Computed values

compound  symmetry  case  method  result
dicobalt phosphide (Co2P)  Fm-3m, cubic  (001) plane strained biaxially by +1.5%  PET-OMat-S (machine-learned potential)  energy relative to the unstrained structure 7.772 meV per atom; mean in-plane normal stress in the tension-positive convention 7.113 GPa
WSnLi2O6  R3, rhombohedral  -  r2SCAN  unit cell dimension a 5.129 angstrom; length of lattice vector c 13.71 angstrom; ρ_calc 6.581 g/cm³; average nearest-neighbour interatomic distance 1.944 angstrom
wolframite nickel tungsten oxide  -  (001) plane strained biaxially by +1.5%  r2SCAN  average electron effective mass 1.11 m0
GaBP2  P3m1, trigonal  (0001) plane strained biaxially by +0.8%  GLLB-SC  directionally averaged hole effective mass (harmonic mean) 0.334 m0